DFT results

r2SCAN+rVV10 gives La in place of Hf at the 180° domain wall on (010) in polar orthorhombic (Pca21) Hf0.5Zr0.5O2 (with the tetragonal pattern kept and the polar layers in register, cations ordered in planes that alternate along c, at -2% biaxial strain across the polar axis, charge -1, defect at (0, 0, 0) of the non-polar parent's cell, one defect per 53 Å² of wall) (remark: not checked against measurements; uncorrected for its images' field, which can attract the wall) a size of its energy difference between the two domains of 0.014 eV. rev-vdW-DF2 predicts that the reaction SiH3CH3* → SiH2CH3* + H* on Si-terminated tetragonal MoSi2(112) precovered with 5.6 I per nm² (1.24 nm² cell) (remark: this method missed its lab check on clean surfaces' barriers; the layer rearranges into a higher form than its reference, and a lower one may exist; the surface itself rearranges; the barrier may be far too high, as the path may not begin at the reactant's lowest pose; the search may have missed a lower arrangement of the layer) has a reverse activation barrier from the separately adsorbed products of 0.93 eV. DFT (r2SCAN) gives Ru at the coincidence interface of Ir(111) with bcc Ta(110) (most stable site, one solute atom per 0.77 nm², matched at 6:5 surface cells, rotated by 19.5°, Ta strained by 0.8% and -1.3%) (remark: an idealized interface, with no sites tried inside the Ta) a shortest Ru-Ir distance from the solute of 2.67 Å, a Bader charge of the Ru solute of 0.37 e and a Voronoi volume of the Ru solute of 14.1 Å³. HISS gives the Mg-vacancy pair (Mg_In–Va_O) in bixbyite In2O3 (6-fold O-coordinated In site, mean distance 2.19 Å, total magnetic moment 1 μB for q = +2 and 0 μB for q = +1, metastable configuration for q = +1) (remark: the host also self-traps holes; from an extrapolated curve; such barriers missed their lab check, and real ones can be far lower) a classical capture barrier from the configuration-coordinate curves (hole capture at charge +1) of 0.09 eV and a Marcus capture barrier (hole capture at charge +1) of 0.10 eV. RPBE at r2SCAN's lattice gives the B-B pair (B_Mg–B_Mg) in rock-salt MgO (charge +2, Ci symmetry, local vibrational mode: the 2nd highest of 8, shared by the defect's B and B) (remark: its lab check passed, but had no case like this) a harmonic wavenumber of 1187 cm-1. DFT-PBEsol gives the 8-formula-unit SrTiO3 perovskite supercell with 2 Na substituted for Sr and 2 Ta for Ti (single SQS, zero stress, space group Cm, pseudocubic a ≤ b ≤ c) (remark: not checked against measurements; omits the quantum motion that keeps real SrTiO3 non-polar; includes local shifts around the defects) a mean polar displacement of Ti along a of 0.091 Å, a mean polar displacement of Ti along b of 0.065 Å and a mean polar displacement of Ti along c of 0.065 Å. PBEsol ΔSCF on r2SCAN+rVV10 geometries predicts that an N atom (bonded to 3 H, and to Hf of the surface; donating an H bond to O) of intact adsorbed NH3 on fluorinated monoclinic HfO2(001), with 7.6 bridging F per nm² (coverage 0.95 per nm²) (remark: its lab check passed, but had no case like this; one of several forms of this termination; the surface is metastable, as it has a lower form) has a core-level N 1s binding energy (from the vacuum level of the adsorbate-free surface, calibrated to one measured line) of 406.18 eV. DFT (r2SCAN) predicts that a Si vacancy with added 4 H near the interface of SiO2 on 4H-SiC(11-20) (distance 2.3 Å from interface 1 into 4H-SiC) (remark: one site in one model; not checked against measurements) has a binding energy (positive if bound) relative to 4 free H atoms (Fermi level at the CBM of 4H-SiC) of 13.89 eV. DFT-PBEsol predicts that a 2-atom Nb cluster on the bare GaAs(110) surface (adsorbed without reacting with the surface) (remark: the same calculation in r2SCAN+rVV10 missed its lab check; an atom lies within the surface; rests on an intact structure that is metastable against reacting with the surface) has an energy of the heaped or upright form less the flat-lying form of 0.05 eV. r2SCAN+rVV10 on rev-vdW-DF2 geometries predicts that an ordered monolayer of the amine C8H19N (R-NH2 → RNH2*, R = octyl) on (111) face of bare silver (grafting density 5.56 molecules/nm², 2 per simulation cell) (remark: not checked against measurements) has a work function of the uncoated surface of 4.53 eV. DFT (r2SCAN) gives an O atom (bonded to 3 Ga; 2.62 Å from the defect) at interstitial H (charge +1; as a hydroxyl; nearest metals Ga at 2.4 Å, Ga at 2.4 Å, Ga at 2.7 Å, In at 3.1 Å and Ga at 3.1 Å) in a-In–Ga–Zn–O with cation ratio In:Ga:Zn = 1:4:1 (remark: not checked against measurements; a learned potential made the glass; without the cell's charged background, about 0.2 eV higher per unit of positive charge; with the core hole its sign may differ) an initial-state O 1s binding-energy shift (relative to its element's mean in the defect-free film) of 0.46 eV and an initial-state O 1s binding-energy shift (relative to the same atom without the defect) of 0.17 eV. DFT (r2SCAN) predicts that Au solute atom at an Re lattice site near the I2 SF on (0001) of Re [No. 194] (remark: not checked against measurements) has a segregation energy (on the site nearest the fault plane, negative if bound) of 0.240 eV and a segregation energy (on the lowest site near the fault, negative if bound) of 0.030 eV. DFT (r2SCAN) gives a Cu-for-Al substitution in α-Al2O3 [No. 167] (net magnetization 2 μB (q = 0), 1 μB (q = -1)) (remark: such values missed their lab check) an emission width at 0 K (electron capture at charge 0) of 0.69 eV and an emission width at 0 K (hole capture at charge -1) of 0.63 eV. DFT (r2SCAN) gives Br on As's site in Al8SbAs7 [F-43m] (an ordered alloy, on the 24g site with 4 Al neighbours at a mean 2.47 Å) a distance from the Br atom to its nearest neighbour, Al (charge +2) of 2.73 Å, a displacement of the Br atom from the lattice site (charge +2) of 0.03 Å, a distance from the Br atom to its nearest neighbour, Al (charge 0) of 2.50 Å and a displacement of the Br atom from the lattice site (charge 0) of 0.86 Å. r2SCAN with semicore states gives an O atom (bonded to 1 In and 3 Zn at 1.91 to 2.32 Å) in a-In–Ga–Zn–O with cation ratio In:Ga:Zn = 2:1:2 (melt-quench model no. 7, without defects) (remark: such values missed their lab check; a learned potential made the glass) a quadrupole coupling C_Q of ¹⁷O of 1.01 MHz. one-shot HSE06 on r2SCAN+rVV10 orbitals and geometries predicts that a freestanding (-111)-oriented monoclinic Hf0.5Zr0.5O2 (P21/c) thin film with a thickness of 6 cation layers (Hf and Zr in alternate planes, with 2 H2O taken up on each face, doped with 1 Ge for Hf per 44 Å² cell, dopants in the second cation layer at the face with the higher vacuum level before doping) (remark: the same calculation in r2SCAN+rVV10 missed its lab check) has a segregation energy from the film's middle (negative if favorable) of -0.121 eV per Ge. r2SCAN ΔSCF on r2SCAN+rVV10 geometries predicts that a C atom (bonded to O and 2 C, and to Mo of the surface; one of 2 alike) of intact adsorbed 2,2,6,6-tetramethyl-3,5-heptanedione (enol) on clean (110) surface of molybdenum (adsorbed at an areal density of 0.65/nm²) (remark: not checked against measurements) has a core-level C 1s binding-energy shift (relative to C bonded to O and 2 C in gaseous Hthd, a mean over 2 such atoms, after adding the adsorbate-free surface's work function) of -2.48 eV, an initial-state part of the C 1s shift (relative to C bonded to O and 2 C in gaseous Hthd, a mean over 2 such atoms, after adding the adsorbate-free surface's work function) of 0.46 eV and a final-state (screening) part of the C 1s shift (relative to C bonded to O and 2 C in gaseous Hthd, a mean over 2 such atoms, after adding the adsorbate-free surface's work function) of -2.94 eV. hybrid DFT (HSE06) gives the Ga-S pair (Ga_Si–S_Si) in diamond cubic Si (charge 0, spin 1/2, about C3v symmetry, nucleus: Si with 4 Si at 2.36 to 2.37 Å, 5.88 Å from the atom with the most spin, mean of 6 alike) (remark: probably depends on the cell's size; the isotropic part lacks core polarization) an isotropic ²⁹Si hyperfine coupling a of -19.0 MHz and an axial ²⁹Si hyperfine coupling b (A∥ = a + 2b) of -0.52 MHz. HSE06+D3(BJ)//r2SCAN+rVV10 predicts that a supported Co_4 cluster on bare m-WO3(001) (lowest-energy structure found, unreacted with the surface) (remark: the same calculation in r2SCAN+rVV10 missed its lab check; an atom lies within the surface; the heaped form may be barely stable, or a saddle) has a binding energy per atom against free atoms (positive if bound) of 2.59 eV and an energy to split into adsorbed clusters of 2 and 2 atoms of -0.56 eV. LAK on r2SCAN geometries gives an O atom (bonded to 2 Ga and 1 Zn at 1.87 to 2.02 Å) in a-In–Ga–Zn–O with cation ratio In:Ga:Zn = 1:1:4 (melt-quench model no. 6, without defects) (remark: such values missed their lab check; a learned potential made the glass) a quadrupole coupling C_Q of ¹⁷O of 4.29 MHz. r2SCAN+rVV10//rev-vdW-DF2 gives the reaction CH3NC(CH3)N* → CH3CNCH3* + N* on Sc/Si-terminated ScSi(010) (axes c < a < b) (remark: not checked against measurements) a reaction energy (each species adsorbed separately) of 0.60 eV. r2SCAN+rVV10 gives a short-circuited Ti(0001)/wurtzite ZnO(0001)/Ti(0001) capacitor (8 cation planes thick, hcp Ti strained to fit the film, single domain) (remark: the same calculation in HSE06 missed its lab check; an electrode reconstructed; an interface reacted; carriers spilled into the film in r2SCAN+rVV10, so barriers and fields reflect a pinned band edge, not the interface) an electron barrier (interface that the polarization points away from) of -0.88 eV, an electron barrier (interface that the polarization points toward) of -0.19 eV, a hole barrier (interface that the polarization points away from) of 2.06 eV and a hole barrier (interface that the polarization points toward) of 1.37 eV. RPBE//r2SCAN+rVV10 predicts that the ligand transfer F* + SiCl4 → Cl* + SiFCl3, which hands Cl to a top Ga atom (originally bonded to 3 N and 3 F) on GaN(0001) with three F for every four top Ga atoms (A = 1.40 nm² per surface cell) (remark: r2SCAN+rVV10 missed its lab check on barriers; a higher saddle may lie on the way; a lower path may exist; other bonds change too; the polar slab has an unscreened field) has an activation barrier (from an intermediate) of 0.27 eV, a transition-state energy (relative to the separated reactants) of 0.91 eV, a reverse barrier (from the adsorbed products) of 0.96 eV and an overall barrier (largest rise from any state to a later one, desorption included) of 0.91 eV. r2SCAN+rVV10 predicts that the reaction PH3(g) + CH3* → PH2* + CH4(g) (exchange with a surface group; the molecule's H atom bonds to the surface group's C atom, and the rest of the molecule stays on the surface) at a surface In atom on otherwise clean (110)-oriented InSb surface (neighbouring Sb atom carrying H, lateral cell area 1.80 nm²) has a H-C distance at the transition state (a bond that the reaction forms) of 1.45 Å, a P-H distance at the transition state (a bond that the reaction breaks) of 1.75 Å, a In-C distance at the transition state (a bond that the reaction breaks) of 2.40 Å and a lower bound on the transition state's imaginary frequency of 1260 cm-1. HSE06 ΔSCF on r2SCAN geometries gives an In atom (with a share of the trapped electrons; neighbours O at 2.19, 2.19, 2.37 and 2.38 Å; nearest metal Ga at 2.64 Å; 4.89 Å from the defect) at an O vacancy holding one H (charge -1; as H on metal; the missing O was bonded to 1 In, 1 Ga and 1 Zn; nearest metals Zn at 1.7 Å, In at 2.0 Å, Ga at 2.6 Å, Ga at 3.4 Å and Ga at 3.6 Å) in amorphous InGaZnO4 generated with a cooling rate of 3 K/ps (remark: not checked against measurements; a learned potential made the glass; metals trap two of the electrons, and in HSE06 such forms are almost never as stable as charge +1; without the cell's charged background, about 0.2 eV higher per unit of positive charge) a core-level In 3d binding-energy shift (relative to its element's mean in the defect-free film) of -0.31 eV. TASK on r2SCAN+rVV10 geometries predicts that a shorted capacitor of polar (Pca21) Hf0.5Zr0.5O2 (001) between RuAl(110) electrodes (8 cation planes thick, ordered alloy, CsCl-type RuAl strained to fit the film, abrupt single-domain model, polarization counted from cubic fluorite, with 1 O removed for each outermost cation at its top interface) (remark: not checked against measurements) has a difference between the polarities in the two interfaces' mean electron barrier (polarized up minus down) of -0.89 eV. transition-state theory on HSE06-D3(BJ)//r2SCAN+rVV10 gives the reaction AsH2C(CH3)3(g) + Cl* → AsHC(CH3)3* + HCl(g) (exchange with a surface group; the molecule's H atom bonds to the surface group's Cl atom, and the rest of the molecule stays on the surface) at a surface Ga atom on otherwise clean (110)-oriented GaSb surface (neighbouring Sb atom carrying H, lateral cell area 1.58 nm²) (remark: not checked against measurements; the products lie above the transition state) a log10 of the rate constant of crossing the barrier in s⁻¹ (from the adsorbed state, 400 °C) of 4.5, a log10 of the rate constant of crossing the barrier in s⁻¹ (from the adsorbed state, 550 °C) of 6.1 and a log10 of the rate constant of crossing the barrier in s⁻¹ (from the adsorbed state, 700 °C) of 7.3. PBEsol on rescaled r2SCAN geometries gives a free-standing 0.57 nm diameter [110] nanowire of AuAl2 [Fm-3m] (6 atoms per repeat, as Al4Au2) (remark: not checked against measurements; partly reconstructed from the ideal cut; run without spin, though it may be magnetic) an excess energy over the bulk crystal (0 K) of 1.164 eV/atom and an excess energy per nominal surface area (0 K) of 1.47 J/m². transition-state theory with Eckart tunneling on ωB97M-V//ωB97X-D3(BJ) gives the gas-phase insertion SiH(CH3)3 + SiF2 → CH3SiH(CH3)SiF2CH3 (remark: this method missed its lab check on rates; may be far slower at low pressure) a log10 of the reaction probability per collision (100 °C, high-pressure limit) of -24.9, a log10 of the reaction probability per collision (200 °C, high-pressure limit) of -20.9, a log10 of the reaction probability per collision (300 °C, high-pressure limit) of -18.2 and a log10 of the reaction probability per collision (400 °C, high-pressure limit) of -16.3. r2SCAN with a full core hole predicts that an O atom (neighbours Zn at 1.89 Å (which has 4 O), Zn at 1.96 Å (4 O), Zn at 1.99 Å (4 O), Zn at 2.00 Å (4 O)) in amorphous Ga-Zn oxide (Ga:Zn = 1:5) (defect-free, quenched sample 1, 1 eV broadening, energy scale calibrated to ZnO's measured peak) (remark: such values missed their lab check; a learned potential made the glass) has an onset of the O K-edge absorption (where the cross-section reaches 0.25 Mb) of 532.48 eV, a centroid of the O K-edge absorption (over 528 to 548 eV) of 538.69 eV, a peak energy of the O K-edge absorption (1st of 2 peaks) of 534.5 eV and a peak energy of the O K-edge absorption (2nd of 2 peaks) of 543.5 eV. DFT (r2SCAN) gives a Zn atom (with a share of the trapped electrons; neighbours O at 1.98, 2.02 and 2.06 Å; nearest metal In at 2.71 Å; 1.79 Å from the defect) at an O vacancy with one H 3.9 Å away (charge -1; as H on metal; the missing O was bonded to 1 In and 3 Zn; the metals nearest to the vacant site are In at 1.7 Å, Zn at 1.8 Å, In at 2.4 Å, In at 2.5 Å and Zn at 3.2 Å) in In-Zn-O in the amorphous phase (In:Zn at. ratio 1:2) (remark: not checked against measurements; a learned potential made the glass; it may ionize in a larger cell; metals trap two of the electrons, and in HSE06 such forms are almost never as stable as charge +1; includes a lasting rearrangement of the glass; without the cell's charged background, about 0.2 eV higher per unit of positive charge; with the core hole its sign may differ) an initial-state Zn 1s binding-energy shift (relative to its element's mean in the defect-free film) of 0.87 eV and an initial-state Zn 1s binding-energy shift (relative to the same atom without the defect) of 0.63 eV. r2SCAN+rVV10 gives the reaction O-H* + BCl3 + NMe3 → O-BCl2* + NMe3·HCl (first ligand exchange) on low-cristobalite SiO2(101) carrying 4.9 single (Q³) SiOH groups per 100 Å² (lateral cell size 1.63 nm²) (remark: this method missed its lab check on barriers; a higher saddle may lie on the way; other bonds change too) an activation barrier (from the adsorbed state) of 0.89 eV, a transition-state energy (relative to the separated reactants) of -1.27 eV, a reverse barrier (from an intermediate) of 1.61 eV and an overall barrier (largest rise from any state to a later one, desorption included) of 1.47 eV.